Task: estimate the r2SCAN result for a neutral Ba vacancy (10-fold site) in Ba2ZnS3 (space group #62) (48-atom cell, from the pure elements).
Answer: defect formation energy 7.75 eV

Task: estimate the r2SCAN+rVV10 result for a neutral Zn vacancy (site 3 of 3) in Ca2Zn4InGa3 (space group P-4m2) (30-atom cell, from the pure elements).
Answer: defect formation energy 0.83 eV

Task: estimate the r2SCAN result for a neutral Zr vacancy (site 2 of 2) in Zr4SnC2Sb (space group #187) (32-atom cell, from the pure elements) (remark: doubtful).
Answer: defect formation energy 4.45 eV

Task: estimate the PBEsol result for neutral antisite Mn on the Rh sublattice (8-fold site) in Mg2MnRh3 (space group #123) (24-atom cell, from the pure elements).
Answer: defect formation energy 1.34 eV

Task: estimate the PBEsol result for a neutral C vacancy (site 1 of 3) in TiTa3Nb2C3 (space group P3m1) (36-atom cell, from the pure elements).
Answer: defect formation energy 3.08 eV

Task: estimate the r2SCAN result for a neutral Mg vacancy (site 1 of 3) in Mg7Sb (space group #187) (48-atom cell, Mg-rich) (remark: doubtful).
Answer: defect formation energy 0.98 eV

Q: What does LDA give for a neutral H interstitial in RbLi2InCl6 (space group R-3) (30-atom cell, from the pure elements) (remark: doubtful: it includes the strain energy of another functional's geometry)?
A: The defect formation energy is 1.52 eV.

Q: What does PBEsol give for a neutral Hf vacancy in Hf2FePdCu2Al2 (space group #25) (32-atom cell, from the pure elements)?
A: The defect formation energy is 1.74 eV.